Computed values

With BEEF-vdW, we obtain for TiCr2 (Fd-3m) an electronic DOS in a window of about ±0.4 eV centered on the Fermi energy of 0.701 states/eV per atom.

Calculations on a TaVMoC2(11-20) slab (R3m) (7.6 Å film) with N12 (remark: doubtful: it includes the strain energy of another functional's geometry) yield a specific surface energy of 3.3 J/m2.

With DFT (PBEsol), we obtain for TiSiC2 (Pmc2_1) an E_f of -0.1 eV/atom.

With HSE06 hybrid DFT, we obtain for Co2PdNi2 (I4/mmm) a calculated band gap of 0.0 eV.

Calculations on ScO (R-3m) with DFT-LDA (remark: doubtful: it includes the strain energy of another functional's geometry) yield an E_f of -3.3 eV/atom.

With HSE06 hybrid DFT, we obtain for Ag2InSnTe4 (I-42m) an electronic DOS in a window of about ±0.4 eV centered on the Fermi energy of 0.247 states/eV per atom.

With DFT (PBEsol), we obtain for neutral argon at an interstitial site in YSc2InN4 (Pmmm) (32-atom cell, from the pure elements) an E_f of 9.2 eV.

Calculations on HfTiN2Se (C2/m) with HSE06 hybrid DFT (remark: doubtful: it includes the strain energy of another functional's geometry) yield a mixing energy relative to Ti2N2Se and Hf2N2Se in the P-3m1 structure of 18.67 meV per atom.

With HSE06 hybrid DFT, we obtain for a neutral O vacancy (next to 1 Mo) in TiV2MoO10 (P4) (28-atom cell) (remark: doubtful) a calculated maximum gap around the Fermi energy of 1.307 eV.

With HISS, we obtain for a Fe8Co2Si(1 0 0) slab (C2/m) (20.6 Å film) a calculated band gap of 0.0 eV.

Calculations on a Ta3S4(0001) slab (P6_3/m) (6.6 Å film) with PET-OMat-S (machine-learned potential) yield a specific surface energy of 1.0 J/m2.

Calculations on a (010)-oriented slab of Hf4O (about 14 Å thick, with Ti for the outermost Hf) with HSE06 hybrid DFT yield a calculated band gap of 0.0 eV.

With HSE06 hybrid DFT, we obtain for Mg substituting for In (site 3 of 3) in Ba2Ag3In4Ga (C222) (1 in 12) an electronic DOS in a window of about ±0.4 eV centered on the Fermi energy of 0.463 states/eV per atom.

Calculations on an YNi4Sb2(1 0 0) slab (P4_2/mnm) (3.7 Å film) with r2SCAN meta-GGA yield an E_vac − EF of 4.4 eV.

With r2SCAN meta-GGA, we obtain for a Rh5Zn(1 0 1) slab (P4/mmm) (13.1 Å film) an electronic DOS in a window of about ±0.2 eV centered on the Fermi energy of 1.362 states/eV per atom.

Calculations on Co substituting for Pt in YbPt3 (Pm-3m) (1 in 24) with DFT (PBEsol) (remark: doubtful: the cells may be in different spin or electronic states, so their differences needn't come from the stated change) yield an electronic DOS in a window of about ±0.4 eV centered on the Fermi energy of 2.888 states/eV per atom, a DOS spin polarization near EF of -52.60 % and a net spin magnetisation per cell of 7.923 μB.